Crystal  Symmetry  Functional  Result
tetragonal AgTaW₂Mo₄  P4/mmm  DFT-r2SCAN  volume 16 Å^3/atom
hexagonal Ag₂Zn₄AlSi  P-6m2  DFT-r2SCAN  volume 17 Å^3/atom
trigonal Au₂In₃  P-3m1  DFT-r2SCAN  E_form -0.2 eV/atom
tetragonal Zr₃Te₂  I4/mmm  r2SCAN+D3(BJ)  DOS within ~0.2 eV of EF 0.439 states/eV per atom